Computed values

| Compound | System | Method | Remark | new fluorine–hafnium bond length in the product [Å] | new niobium–oxygen bond length in the product [Å] |
|---|---|---|---|---|---|
| bare amorphous HfO2 | ligand transfer O* + NbF5 → O-NbF4* + F*, which hands F to a top Hf atom (originally bonded to 5 O), 1.19 nm² cell | r2SCAN+rVV10 | one patch of a glass that a learned potential made | 1.92 | 1.90 |